Computed values

Calculations on EuZn3In (I4mm) with r2SCAN yield a shear sound speed (polycrystalline) of 1.647 km/s and a Debye temperature Θ_D from the average sound velocity of 199.3 K.
With PBEsol, we obtain for Mg4Co2Fe (I4/mmm) a shear sound speed (polycrystalline) of 2.735 km/s and a Debye temperature Θ_D from the average sound velocity of 361.5 K.
Calculations on Rb4SeS5 (Cm) with PBEsol yield a shear sound speed (polycrystalline) of 1.710 km/s and a Debye temperature Θ_D from the average sound velocity of 183.1 K.
With HSEsol, we obtain for AlGaHgSeTe3 (P1) a shear sound speed (polycrystalline) of 1.808 km/s and a Debye temperature Θ_D from the average sound velocity of 192.7 K.
With PET-OMAD-S (machine-learned potential), we obtain for WMoV3 (Cmcm) a shear sound speed (polycrystalline) of 2.033 km/s and a Debye temperature Θ_D from the average sound velocity of 285.2 K.
With PBEsol, we obtain for Na2YSbTe4 (P2/m) a shear sound speed (polycrystalline) of 1.879 km/s and a Debye temperature Θ_D from the average sound velocity of 198.2 K.
With PBEsol, we obtain for Sn3SiO8 (Immm) a shear sound speed (polycrystalline) of 3.764 km/s and a Debye temperature Θ_D from the average sound velocity of 562.4 K.
With PBEsol, we obtain for B2NP (I-42d) a shear sound speed (polycrystalline) of 8.311 km/s and a Debye temperature Θ_D from the average sound velocity of 1331 K.
With HSE06, we obtain for AgCu4Sr (R3m) a shear sound speed (polycrystalline) of 1.639 km/s and a Debye temperature Θ_D from the average sound velocity of 210.7 K.
With SevenNet-l3i5 (machine-learned potential), we obtain for MgZn7S4O4 (Cm) a shear sound speed (polycrystalline) of 2.617 km/s and a Debye temperature Θ_D from the average sound velocity of 347.6 K.
With PET-OMAD-S (machine-learned potential), we obtain for TiCu4Te2S2 (Fmm2) a shear sound speed (polycrystalline) of 2.277 km/s and a Debye temperature Θ_D from the average sound velocity of 280.8 K.
With PBEsol, we obtain for Sn2SrBa3Te6 (Cm) a shear sound speed (polycrystalline) of 1.851 km/s and a Debye temperature Θ_D from the average sound velocity of 183.4 K.
Calculations on SnPt2Ti2Si (P-4m2) with r2SCAN yield a shear sound speed (polycrystalline) of 2.708 km/s and a Debye temperature Θ_D from the average sound velocity of 342.3 K.
With HSE06, we obtain for Ga3La2Eu (P4/mmm) a shear sound speed (polycrystalline) of 2.138 km/s and a Debye temperature Θ_D from the average sound velocity of 234.5 K.
With r2SCAN, we obtain for ZnHgCdMg2Se5 (Cm) a shear sound speed (polycrystalline) of 1.867 km/s and a Debye temperature Θ_D from the average sound velocity of 209.2 K.
Calculations on PtGdLiGe2 (I-4m2) with PBEsol yield a shear sound speed (polycrystalline) of 2.381 km/s and a Debye temperature Θ_D from the average sound velocity of 304.1 K.
Calculations on Ba2HgBiSb (P21/m) with PBEsol yield a shear sound speed (polycrystalline) of 1.398 km/s and a Debye temperature Θ_D from the average sound velocity of 139.2 K.
Calculations on YNiSe (Amm2) with HSE06 yield a shear sound speed (polycrystalline) of 2.965 km/s and a Debye temperature Θ_D from the average sound velocity of 375.4 K.
Calculations on Be2Zn3Se3TeS (Cm) with PBEsol yield a shear sound speed (polycrystalline) of 2.696 km/s and a Debye temperature Θ_D from the average sound velocity of 327.2 K.
With PBEsol, we obtain for ZnAuNi2 (Cmmm) a shear sound speed (polycrystalline) of 2.180 km/s and a Debye temperature Θ_D from the average sound velocity of 312.9 K.
With PBEsol, we obtain for Cu3LiO2 (P2) a shear sound speed (polycrystalline) of 1.383 km/s and a Debye temperature Θ_D from the average sound velocity of 203.1 K.
With PBEsol, we obtain for Ta2AlLuO8 (Imm2) a shear sound speed (polycrystalline) of 3.384 km/s and a Debye temperature Θ_D from the average sound velocity of 498.2 K.
Calculations on Cd4SbAsI2 (I-4) with PET-MAD-S 1.6 (machine-learned potential) yield a shear sound speed (polycrystalline) of 1.258 km/s and a Debye temperature Θ_D from the average sound velocity of 127.7 K.
With PBEsol, we obtain for La2Sr2O2Te3 (C2/m) a shear sound speed (polycrystalline) of 1.816 km/s and a Debye temperature Θ_D from the average sound velocity of 197.7 K.